First-principles data

Q: What does HSEsol give for Ba₆Co₂NiGe₃ in Cm (remark: doubtful)?
A: The energy of mixing ΔE_mix (reference states: Ba₂NiGe and Ba₂CoGe, both in space group R3m) is 1.509 meV atom⁻¹.